With DFT-HSE06, we obtain for AgCu4AuSn2 (space group Amm2) an electronic density of states near the Fermi level (within about 0.4 eV) of 0.214 states/eV per atom.

Calculations on Cu2SiSe3 (space group Cmc21) with PET-OMAD-S (machine-learned potential) yield a ΔHf of -0.3 eV/atom.

Calculations on a (110) slab of SrLa5In4 (space group P4/mmm) (5.5 Å thin film) with optPBE-vdW (remark: doubtful: it includes the strain energy of another functional's geometry) yield a surface energy γ of 0.7 J m⁻².

Calculations on Zr12C6As2PSe3 (space group P-62m) with BEEF-vdW (remark: doubtful: it includes the strain energy of another functional's geometry) yield a ΔHf of -1.1 eV/atom.

Calculations on a (001) slab of Ti2IrO5 (space group C2/m) (9.7 Å thin film) with DFT-PBEsol yield a calculated bandgap of 0.0 eV.

With DFT-PBEsol, we obtain for P at the Se position (P_{Se}) (3-fold site) in LaCuSe2 (space group P21/c) (1 out of 16) a substitutional energy of 1.4 eV.

Calculations on pyrochlore La2Ir2O7 with r2SCAN+D3(BJ) yield an electronic density of states near the Fermi level (within about 0.4 eV) of 0.397 states/eV per atom.

With DFT-HSE06, we obtain for Ca6ZnAl (space group I4/mmm) a calculated bandgap of 0.0 eV.